[rev-vdW-DF2] 6-layer stack of BN in Ab Ca Ab Bc Ab Bc stacking, sites lettered from the bottom, anions in capitals (remark: not checked against measurements): interplanar spacing across the van der Waals gap between layers 1 and 2 from the bottom = 3.269 Å, interplanar spacing across the van der Waals gap between layers 2 and 3 from the bottom = 3.258 Å, interplanar spacing across the van der Waals gap between layers 3 and 4 from the bottom = 3.260 Å, interplanar spacing across the van der Waals gap between layers 4 and 5 from the bottom = 3.258 Å, interplanar spacing across the van der Waals gap between layers 5 and 6 from the bottom = 3.269 Å